r2SCAN+rVV10 run on antipolar orthorhombic (Pbca) ZrO2 co-doped with 3.12 cat.% Ga and 3.12 cat.% V, cell and ions relaxed to zero stress, single Zr30GaVO64 SQS cell finished: effective coordination of Ga atoms = 5.7, mean Ga bond length = 2.038 Å, effective coordination of Zr atoms = 6.8, mean Zr bond length = 2.146 Å, effective coordination of V atoms = 5.0, mean V bond length = 1.904 Å
r2SCAN+rVV10 run on Mg+W co-substituted rocksalt GaN (cation-site fractions: 37.5% Mg, 12.5% W), cell and ions relaxed to zero stress, single Ga24Mg18W6N48 SQS cell finished: effective coordination of Ga atoms = 5.4, mean Ga bond length = 2.096 Å, effective coordination of Mg atoms = 5.8, mean Mg bond length = 2.188 Å, effective coordination of W atoms = 4.8, mean W bond length = 1.977 Å